Relaxed structures from a DFT study of Ti on Zr's site next to a vacancy of O in ZrO2 (P21/c); on the O site with 3 Zr at a mean 2.09 Å

They can include metastable forms, forms that only their symmetry keeps from distorting, and reference structures, such as a clean host or a free molecule. Many lattices were held, and may come from another functional. Learned potentials proposed many of the starting structures, and made any amorphous part.

A supercell with the defect (95 O, 1 Ti and 47 Zr atoms, net moment 2 μB), relaxed in HSE06:
143
Lattice="-4.2917 -10.4497 -5.2508 4.2917 -10.4497 5.2508 -11.1685 5.2249 5.2802" pbc="T T T"
Zr -3.399 -10.239 -3.757
O -4.954 -9.108 -2.751
O -4.497 -11.777 -2.496
O -4.486 -6.573 -2.501
O -7.75 -9.514 -1.854
O -2.625 -14.79 -1.818
O -2.62 -9.549 -1.845
O -2.614 -4.331 -1.833
Zr -6.06 -10.669 -1.515
Zr -6.043 -5.45 -1.527
Zr -3.821 -13.281 -1.099
Zr -8.965 -8.054 -1.084
Zr -3.802 -8.062 -1.099
O -2.095 -17.463 -0.86
O -2.103 -12.17 -0.793
O -7.267 -12.146 -0.762
O -12.397 -6.948 -0.777
O -7.257 -6.924 -0.771
O -2.092 -6.941 -0.774
O -0.238 -19.658 -0.13
O -5.378 -14.415 -0.11
O -0.219 -14.41 -0.131
O -10.526 -9.18 -0.103
O -5.359 -9.178 -0.111
O -0.233 -9.187 -0.123
O -10.529 -3.955 -0.104
O -5.372 -3.954 -0.119
O -0.226 -3.96 -0.127
O -4.923 -11.723 0.139
O -10.072 -6.492 0.145
O -4.921 -6.495 0.128
O -3.047 -13.957 0.8
O -8.187 -8.748 0.797
O -3.014 -8.746 0.802
O -13.359 -3.518 0.808
O -8.196 -3.519 0.804
O -3.038 -3.51 0.792
Zr -1.322 -18.107 1.075
Zr -1.338 -12.852 1.104
Zr -6.498 -12.839 1.119
Zr -11.645 -7.616 1.12
Zr -6.488 -7.612 1.113
Zr -1.32 -7.61 1.102
Zr -11.658 -2.394 1.116
Zr -6.492 -2.393 1.117
Zr -1.337 -2.357 1.08
Zr 0.908 -15.453 1.523
Zr -4.232 -15.449 1.547
Zr 0.927 -10.286 1.474
Zr -9.398 -10.229 1.546
Zr -4.235 -10.226 1.539
Zr -4.25 -4.993 1.519
Zr 0.912 -4.984 1.522
Zr -4.248 0.216 1.537
Zr -9.401 -5.004 1.551
O -2.537 -16.605 1.816
O -2.51 -11.337 1.846
O -2.542 -6.122 1.832
O -7.688 -11.349 1.864
O -12.836 -6.117 1.851
O -7.697 -6.136 1.87
O -7.694 -0.899 1.853
O -2.555 -0.91 1.872
O -5.799 -14.327 2.521
O -0.653 -14.333 2.496
O -10.962 -9.113 2.526
O -5.793 -9.104 2.519
O -10.964 -3.882 2.525
O -5.817 -3.88 2.515
O -0.655 -3.862 2.507
O -5.811 1.344 2.521
O -0.458 -9.097 2.574
O -5.351 -17.016 2.757
O -10.511 -11.791 2.775
O -5.349 -11.787 2.771
O -0.182 -11.783 2.751
O -10.511 -6.571 2.775
O -5.356 -6.564 2.759
O -0.23 -6.537 2.751
O -10.513 -1.347 2.779
O -5.363 -1.338 2.768
O -8.619 -14.774 3.435
O -3.463 -14.774 3.415
O -8.622 -9.537 3.438
O -3.445 -9.532 3.421
O -3.485 -4.309 3.412
O -8.642 0.896 3.441
O -8.639 -4.326 3.453
Zr -6.923 -15.896 3.744
Zr -12.074 -10.674 3.743
Zr -1.76 -10.684 3.746
Zr -12.091 -5.445 3.736
Zr -6.92 -5.444 3.749
Zr -1.796 -5.417 3.718
Zr -6.939 -0.221 3.75
Zr -6.927 -10.679 3.755
Zr -12.071 -0.217 3.755
Zr -9.857 -13.32 4.169
Zr -4.676 -13.287 4.167
Zr 0.526 -13.263 4.163
Zr -9.822 -8.06 4.177
Zr -4.678 -8.055 4.164
Zr 0.402 -7.963 4.205
Zr -9.833 -2.831 4.183
Zr -4.684 -2.825 4.176
Zr -9.848 2.417 4.17
O -8.131 -12.162 4.484
O -2.965 -12.159 4.472
O 2.182 -12.117 4.486
O -8.14 -6.905 4.524
O -2.96 -6.931 4.475
O -8.121 -1.73 4.487
O -1.112 -9.173 5.145
O -6.247 -3.951 5.148
O -6.244 -9.173 5.152
O -10.965 -11.727 5.4
O -5.791 -11.722 5.397
O -0.64 -11.714 5.388
O -10.941 -6.505 5.397
O -5.787 -6.491 5.381
O -0.617 -6.511 5.375
O -10.935 -1.271 5.412
O -5.791 -1.269 5.4
O -10.909 3.931 5.405
O 1.269 -8.807 5.944
O -9.073 -8.708 6.091
O -3.917 -8.733 6.061
O -9.083 -3.501 6.129
O -3.906 -3.513 6.052
O -9.062 1.724 6.073
Zr -7.35 -7.588 6.403
Zr -2.226 -7.617 6.379
Zr -7.353 -2.397 6.395
Zr -5.116 -10.227 6.804
Zr -5.127 -5.004 6.811
O -8.554 -11.349 7.113
O -3.39 -6.115 7.1
O -8.543 -0.875 7.099
O -8.52 -6.045 7.183
O -6.685 -9.111 7.779
O -6.66 -3.873 7.775
O -6.179 -6.582 7.988
Ti -7.722 -5.496 8.978

A supercell with the defect (95 O, 1 Ti and 47 Zr atoms), relaxed in HSE06:
143
Lattice="-4.2917 -10.4497 -5.2508 4.2917 -10.4497 5.2508 -11.1685 5.2249 5.2802" pbc="T T T"
Zr -3.399 -10.24 -3.756
O -4.951 -9.112 -2.75
O -4.501 -11.789 -2.486
O -4.49 -6.569 -2.495
O -2.615 -14.776 -1.833
O -7.764 -9.541 -1.834
O -2.621 -9.55 -1.842
O -2.619 -4.338 -1.823
Zr -6.062 -10.671 -1.516
Zr -6.059 -5.452 -1.52
Zr -3.813 -13.285 -1.093
Zr -8.969 -8.062 -1.084
Zr -3.812 -8.066 -1.099
O -2.102 -17.406 -0.803
O -7.263 -12.154 -0.767
O -2.1 -12.163 -0.781
O -12.434 -6.934 -0.766
O -7.27 -6.922 -0.761
O -2.102 -6.942 -0.787
O -0.242 -19.656 -0.147
O -5.376 -14.411 -0.117
O -0.211 -14.4 -0.124
O -10.532 -9.178 -0.103
O -5.378 -9.181 -0.114
O -0.227 -9.171 -0.128
O -10.534 -3.955 -0.11
O -5.365 -3.951 -0.126
O -0.235 -3.964 -0.125
O -4.928 -11.722 0.142
O -10.092 -6.497 0.146
O -4.93 -6.492 0.141
O -3.041 -13.968 0.792
O -8.194 -8.747 0.8
O -3.042 -8.742 0.796
O -13.362 -3.522 0.807
O -8.188 -3.535 0.788
O -3.032 -3.486 0.77
Zr -1.329 -18.089 1.09
Zr -6.498 -12.839 1.121
Zr -1.339 -12.837 1.109
Zr -11.657 -7.616 1.127
Zr -6.493 -7.612 1.122
Zr -1.335 -7.615 1.1
Zr -11.659 -2.393 1.11
Zr -6.491 -2.394 1.113
Zr -1.311 -2.376 1.101
Zr -4.238 -15.461 1.531
Zr 0.908 -15.453 1.529
Zr -4.249 -10.227 1.539
Zr 0.914 -10.216 1.544
Zr -9.403 -5.003 1.545
Zr -4.231 -4.987 1.524
Zr 0.912 -5.005 1.525
Zr -4.247 0.217 1.535
Zr -9.405 -10.218 1.554
O -2.533 -16.588 1.841
O -2.532 -6.119 1.837
O -2.535 -0.903 1.836
O -2.538 -11.351 1.851
O -7.698 -11.346 1.868
O -7.717 -6.164 1.899
O -12.841 -6.124 1.866
O -7.696 -0.911 1.86
O -5.81 -14.337 2.511
O -0.652 -14.329 2.506
O -10.967 -9.102 2.53
O -5.807 -9.104 2.523
O -0.621 -9.108 2.507
O -10.963 -3.886 2.519
O -5.805 -3.883 2.506
O -0.65 -3.873 2.501
O -5.811 1.343 2.513
O -5.365 -17.017 2.761
O -10.512 -11.777 2.779
O -5.363 -11.793 2.769
O -0.201 -11.79 2.757
O -10.512 -6.564 2.791
O -5.365 -6.56 2.777
O -0.206 -6.574 2.756
O -10.517 -1.349 2.773
O -5.361 -1.341 2.766
O -8.635 -14.78 3.433
O -3.471 -14.772 3.413
O 1.717 -9.625 3.389
O -3.47 -9.54 3.424
O -8.615 -4.296 3.41
O -3.466 -4.31 3.409
O -8.636 0.909 3.436
O -8.621 -9.506 3.457
Zr -6.935 -15.904 3.742
Zr -1.774 -10.678 3.741
Zr -1.765 -5.451 3.732
Zr -6.937 -0.218 3.75
Zr -12.073 -10.672 3.755
Zr -6.938 -10.679 3.756
Zr -12.085 -5.439 3.753
Zr -6.926 -5.437 3.756
Zr -12.074 -0.229 3.757
Zr 0.491 -13.28 4.137
Zr -9.874 -13.319 4.168
Zr -4.678 -13.293 4.16
Zr -4.678 -8.059 4.171
Zr 0.498 -8.082 4.151
Zr -9.834 -8.035 4.202
Zr -9.828 -2.839 4.171
Zr -4.672 -2.832 4.162
Zr -9.866 2.415 4.186
O 2.235 -12.123 4.387
O -8.138 -12.163 4.483
O -2.972 -12.158 4.479
O -2.974 -6.927 4.478
O -8.131 -1.707 4.494
O -8.179 -6.828 4.618
O -1.086 -9.187 5.129
O -6.236 -3.949 5.134
O -6.262 -9.161 5.163
O -10.951 -11.718 5.405
O -5.795 -11.716 5.394
O -0.631 -11.724 5.383
O -10.936 -6.488 5.43
O -5.791 -6.496 5.418
O -0.629 -6.509 5.379
O -10.938 -1.275 5.407
O -5.789 -1.265 5.401
O -10.904 3.908 5.437
O -3.906 -8.751 6.047
O 1.245 -8.749 6.029
O -9.084 -8.671 6.133
O -9.033 -3.568 6.053
O -3.91 -3.521 6.054
O -9.063 1.701 6.058
Zr -7.334 -7.612 6.414
Zr -2.205 -7.613 6.366
Zr -7.345 -2.389 6.384
Zr -5.104 -10.23 6.806
Zr -5.135 -4.985 6.81
O -8.549 -11.338 7.106
O -3.433 -6.152 7.121
O -8.56 -0.913 7.121
O -6.665 -9.108 7.786
O -6.663 -3.855 7.758
O -6.403 -6.549 8.024
Ti -7.896 -5.494 8.991
